amorphous form of InGaZnO4, O vacancy (charge +1; the missing O was bonded to 1 In, 1 Ga and 2 Zn; nearest metals Ga at 1.9 Å, Zn at 2.2 Å, Zn at 2.3 Å, In at 2.5 Å and Zn at 3.3 Å) | DFT (r2SCAN) (remark: not checked against measurements; a learned potential made the glass; it may ionize in a larger cell; this form is never the stable one in HSE06) | standard deviation σ of the entire In, Ga and H hyperfine pattern in ESR 71.9 mT | square root of the second central moment of the full EPR spectrum due to In, Ga and H hyperfine interactions without the nucleus contributing most 35.8 mT | spin delocalization (participation ratio, fraction of the ~170-atom cell) 0.053
Al(N(CH3)2)/IrAl(110) (Al/Ir-terminated) | rev-vdW-DF2 (remark: this method missed its lab check) | formation energy referenced to solid Al and gas-phase CH4, NH3 and H2 -0.36 eV
H-transfer step from adsorbed BHBr to the Mo(110) surface, BHBr* → BBr* + H* | RPBE//rev-vdW-DF2 | reaction barrier measured from the adsorbed reactant 0.24 eV
clean RuAl(110) surface, C atom (bonded to 3 H and Si; one of 3 alike) of intact adsorbed SiMe3(OH), adsorbed at an areal density of 1.00/nm² | r²SCAN+rVV10 | C-H bond distance 1.09 Å | C-Si bond distance 1.86 Å | vertical position with respect to the top non-H surface atom prior to adsorption 5.2 Å
near-interface oxygen vacancy at Al2O3/4H-SiC(0001), 0.5 Å into the amorphous Al2O3 from interface 2, the C face, (000-1), of 4H-SiC against Al2O3, at a site bonded to 1 Al + 1 C | hybrid DFT (HSE06) (remark: one site in one model; not converged with the cell's size; this method missed its lab check) | (0/-2) charge transition level above the VBM of 4H-SiC 1.56 eV | 0/-2 transition level below the CBM of 4H-SiC 1.57 eV | defect level (0/-2) above EV of a-Al2O3 3.96 eV | E_CBM(a-Al2O3) − ε(0/-2) 1.48 eV
gaseous MoCl4I, name: tetrachloroiodomolybdenum | r²SCAN-D4//ωB97X-D3(BJ) (remark: not checked against measurements) | ionisation energy (vertical) 8.61 eV | EA_ad 3.88 eV
F on O's site in amorphous In-Zn oxide (In:Zn = 2:1) | HSE06 (relaxed in HSE06) (remark: a learned potential made the glass; not checked against measurements) | σ(ΔE_rxn) over sites for filling V_O from ½F2 (q = +2 → +1, EF = EC) 0.58 eV
cleavage of the Al–O bond by aqueous OH⁻ in the Al(OH)2(H2O)-OAl(OH)2(H2O) cluster model of Al2O3, reactants plus 3 explicit H2O, etchant conc. 1 M, hydrolysis route | PBE0-D3(BJ)/SMD//B3LYP-D4 (remark: this method missed its lab check; the metal has fewer neighbors than in many solids, so may react far more easily than its film; the metal may hold too few waters; ωB97M-V's barriers on metals are below measured ones; forms with a further bridge, which can be much lower, were left out) | ΔG‡ at 25 °C (maximum rise in G from the reactants or any prior minimum) 30.9 kJ/mol | common logarithm of the transition-state theory (TST) rate per bond per second in 1 molar etchant at 25 °C 7.4
bare W(110), reaction [C5H4N]* + HfCp(NMe2)3 → NMe2* + [C5H4N]Hf(C5H5)(NMe2)2* (HfCp(NMe2)3 = (cyclopentadienyl)tris(dimethylamido)hafnium) at a full inhibitor layer of pyridine (bound by pyridine → C5H4N* + ½ H2; 4.7 per nm²), 1.48 nm² cell, gas at 10 Pa | transition-state theory on r²SCAN+rVV10 (remark: not checked against measurements; from a constrained structure, not a true saddle; the final products' energy is unknown; with estimated vibrations) | log₁₀ of the net reaction rate per surface site (s⁻¹) at 150 °C, side reactions ignored -68.4 | log₁₀ of the net reaction rate per surface site (s⁻¹) at 250 °C, side reactions ignored -56.7 | log₁₀ of the net reaction rate per surface site (s⁻¹) at 350 °C, side reactions ignored -48.7
bare β-Ga2O3(010), surface Ga atom (bonded to 4 O; 0.7 Å below the adsorbate-free surface's top heavy atom) beside reacted EtSH (split into C2H5S (on Ga) and H (on O)), coverage 0.73 per nm² | HSE06 ΔSCF on r²SCAN+rVV10 geometries (remark: its lab check passed, but had no case like this; the surface is metastable, as it has a lower form; other products may be lower) | Ga 2p3/2 core-level shift with respect to the substrate line 1.01 eV
wurtzite zinc oxide, Pb substituting for Zn, charge 0, atom: O with 3 Zn at 1.96 Å and 1 Pb at 2.35 Å, 2.4 Å from the defect | r²SCAN ΔSCF (remark: such values missed their lab check) | change in oxygen 1s binding energy from its perfect-crystal value -0.54 eV | initial-state contribution to the O 1s core-level shift relative to the perfect crystal -0.25 eV | final-state term of the O 1s CLS (referenced to the defect-free bulk) -0.29 eV
theta-copper dialuminide (I4/mcm), S substituting for Al | RPBE (remark: not checked against measurements) | trace of the relaxation volume tensor 0.9 Å3 | strain derivative of the formation energy under tensile biaxial strain in the (001) plane 48 meV/% | slope of defect formation energy vs. axial tensile strain, uniaxial stress in the [100] direction 15 meV/%
monoclinic zirconia, defect pair of Cl substituting for O and a Zr monovacancy, ground-state structure at each charge state q | hybrid DFT (HSE06) (remark: not checked against measurements) | defect relaxation volume in charge state -3 at EF = E_VBM 8.3 Å3 | relaxation volume for q = -3, EF at the CBM 10.0 Å3 | change in formation energy per unit tensile biaxial strain in the (001) plane for charge state -3 with the Fermi level at the valence band maximum -247 meV/% | ∂E_form/∂ε for [100] uniaxial loading with free lateral relaxation, tensile strain positive, charge -3, Fermi energy at the VBM -135 meV/%
silicon–carbon bond cleavage by HF under aqueous conditions for SiC or SiCO modeled as the cluster Si(OH)3-C(SiH3)3, 3 additional explicit water molecules, 1 M etchant, associative mechanism | PBE0-D3(BJ)/SMD//B3LYP-D4 (remark: this method missed its lab check; no saddle was found, so a constrained structure stands in for it) | Gibbs energy of the second transition state relative to the separated reactants (Si-C breaks, 25 °C) 101.8 kJ/mol
interstitial N in a stack of amorphous HfO2 between TiN(111) electrodes with 5.2 more O per nm², 1.6 Å from the electrode's outer plane at interface 1, 8.6×10¹³ per cm² | DFT (PBEsol) (remark: one site in one model; the defect moves or rebonds away from this site) | Bader electron transfer from the defect to the electrode -0.38 | net atomic charge of N from Bader analysis -1.68 e
H2* → 2 H* on C2H5-precovered Ru(0001) (3.9 C2H5/nm²), periodic surface cell of 1.02 square nanometres | harmonic transition-state theory on RPBE//rev-vdW-DF2 (remark: an adsorbed state may be short-lived) | log10(kf/s⁻¹) at 200 °C 11.4 | log10(kf/s⁻¹) at 300 °C 11.7 | log10(kf/s⁻¹) at 400 °C 12.0